DFT results

CoP (100) surface (space group P2₁/c)
functional: r2SCAN
work function: 5.2 eV

TiGeSb (001) surface (space group P4/nmm), slab: large
functional: RPBE
adsorption energy of F by RPBE: -0.16 eV

Ge₂₃RuN₃₂ (100) surface (space group P-43m)
functional: r2SCAN
work function: 5.7 eV

Y₃Ge₈ (space group Immm)
functional: r2SCAN
density: 6.16 g/cm³
energy above competing phases: 71 meV/atom
cohesive energy: 4.44 eV/atom
states at Fermi level: 0.29 per eV per atom

Rh₄GeSbAs₂ (space group Pm)
functional: r²SCAN+rVV10
energy of formation: -0.6 eV/atom

Zr₃Pb₂C₂ (space group R-3m)
functional: r2SCAN
volume: 19 Å³/atom

Y₂Sc₂SnSiO (space group C2/m)
functional: r2SCAN
shear modulus: 57 GPa
Young's modulus: 141 GPa

LiAg₂GaAl₂O₆ (space group R-3m)
functional: r2SCAN
shear modulus: 61 GPa
Young's modulus: 161 GPa